r²SCAN run on YAg4Zn2 in I4/mmm finished: formation energy from the elements = -0.2 eV/atom
r2SCAN+rVV10 run on Sr3Cu2Zn2Bi4 in P-3m1 finished: formation energy from the elements = -0.5 eV/atom
r²SCAN run on Pd₃Ag₂Au₆ in C2/m finished: formation energy from the elements = -0.1 eV/atom
r²SCAN run on Ba₅In₉ in Cmcm finished: formation energy from the elements = -0.6 eV/atom
r2SCAN+rVV10 run on Ca₃MgP in P2₁/m finished: formation energy from the elements = -0.7 eV/atom
r²SCAN run on La3ScAg4 in P4/mmm finished: formation energy from the elements = -0.2 eV/atom
r²SCAN run on Hf₄Bi₂SbP in P3̄m1 finished: formation energy from the elements = -0.6 eV/atom
r²SCAN run on IrSb₂O₆ in P4₂/mnm finished: formation energy from the elements = -1.2 eV/atom
r²SCAN run on TaMn₈Ru₃ in P3m1 finished: formation energy from the elements = 0.0 eV/atom
r2SCAN+rVV10 run on Gd₆FeCl₁₀ in P1̄ finished: formation energy from the elements = -2.1 eV/atom
r²SCAN run on HfTa₂Al₄ in I4/mmm finished: formation energy from the elements = -0.4 eV/atom
r²SCAN run on Er₅Tl₃ in I4/mcm finished: formation energy from the elements = -0.4 eV/atom
r²SCAN run on Nb₆GaAl in Pm3̄ finished: formation energy from the elements = -0.2 eV/atom
r2SCAN+rVV10 run on Li₂TlAsBr₆ in R3̄ finished: formation energy from the elements = -1.0 eV/atom
r²SCAN run on KHg₂ZnF₈ in P1̄ finished: formation energy from the elements = -2.0 eV/atom
r²SCAN run on ZrTi₂InC in P4/mmm finished: formation energy from the elements = -0.6 eV/atom
r²SCAN run on VPd₅Ag₂ in I4/mmm finished: formation energy from the elements = -0.2 eV/atom
r²SCAN run on NbNi₉Sn₂ in P4/mmm finished: formation energy from the elements = -0.2 eV/atom
r2SCAN+rVV10 run on Rb₂GdCl₅ in Pnma finished: formation energy from the elements = -2.6 eV/atom
r²SCAN run on Tl₃Fe₂S₄ in Pnma finished: formation energy from the elements = -0.6 eV/atom
r²SCAN run on Mg₄Pd₂In₃ in C2/m finished: formation energy from the elements = -0.4 eV/atom
r2SCAN+rVV10 run on Fr2LiPmI6 in Fm-3m finished: formation energy from the elements = -1.7 eV/atom
r²SCAN run on Sr₇ZrSi₆O₂₁ in R3̄ finished: formation energy from the elements = -3.3 eV/atom
r²SCAN run on Hf₂TaIn in P4/mmm finished: formation energy from the elements = -0.1 eV/atom
r2SCAN+rVV10 run on ScPuBr₅ in P2₁/m finished: formation energy from the elements = -1.9 eV/atom
r²SCAN run on MnTi₅N₆ in C2/m finished: formation energy from the elements = -1.7 eV/atom
r2SCAN+rVV10 run on BeSnSb₂ in I4̄2d finished: formation energy from the elements = 0.0 eV/atom
r2SCAN+rVV10 run on Fr2LaInCl6 in Fm-3m finished: formation energy from the elements = -2.2 eV/atom
r²SCAN run on IrPdZn6 in Pmm2 finished: formation energy from the elements = -0.3 eV/atom
r²SCAN run on MgRh2Ga4 in P42/mnm finished: formation energy from the elements = -0.5 eV/atom
r²SCAN run on Pd3Ge in I4/mcm finished: formation energy from the elements = -0.4 eV/atom
r²SCAN run on CaPd₅Bi₂ in I4/mmm finished: formation energy from the elements = -0.4 eV/atom